DFT results

amorphous Al0.6Ba0.4O1.3
functional: r²SCAN+rVV10
remark: a learned potential made the glass; this method failed its lab check; its conductivities tend to be low
κAF at 300 K: 0.647 W m-1 K-1
thermal diffusivity D at T = 300 K: 0.342 mm²/s

amorphous N-Si-H (30.8 at.% Si and 25.8 at.% H, balance N, density 2.3 g/cm³)
functional: r²SCAN+rVV10
remark: a learned potential made the glass; this method failed its lab check; its conductivities tend to be low
κAF at 300 K: 0.945 W m-1 K-1
thermal diffusivity D at T = 300 K: 0.496 mm²/s

amorphous silicon calcium yttrium oxynitride (Ca/(Si+Ca+Y) = 0.17, Y/(Si+Ca+Y) = 0.11, N/(N+O) = 0.59)
functional: r²SCAN+rVV10
remark: a learned potential made the glass; this method failed its lab check; its conductivities tend to be low
κAF at 300 K: 0.966 W m-1 K-1
thermal diffusivity D at T = 300 K: 0.473 mm²/s

amorphous Hf50Si40Nb10 oxide
functional: r²SCAN+rVV10
remark: a learned potential made the glass; this method failed its lab check; its conductivities tend to be low
κAF at 300 K: 0.665 W m-1 K-1
thermal diffusivity D at T = 300 K: 0.309 mm²/s

amorphous Ge0.36Te0.64
functional: r²SCAN+rVV10
remark: a learned potential made the glass; this method failed its lab check; its conductivities tend to be low
κAF at 300 K: 0.144 W m-1 K-1
thermal diffusivity D at T = 300 K: 0.119 mm²/s

amorphous Zn0.69Ga0.22In0.09O1.16
functional: r²SCAN+rVV10
remark: a learned potential made the glass; this method failed its lab check; its conductivities tend to be low
κAF at 300 K: 0.762 W m-1 K-1
thermal diffusivity D at T = 300 K: 0.289 mm²/s

amorphous Ge0.23Sb0.29Se0.24S0.24
functional: r²SCAN+rVV10
remark: a learned potential made the glass; this method failed its lab check; its conductivities tend to be low
κAF at 300 K: 0.164 W m-1 K-1
thermal diffusivity D at T = 300 K: 0.120 mm²/s

amorphous Al68Mg23Si9 oxide
functional: r²SCAN+rVV10
remark: a learned potential made the glass; this method failed its lab check; its conductivities tend to be low
κAF at 300 K: 1.45 W m-1 K-1
thermal diffusivity D at T = 300 K: 0.589 mm²/s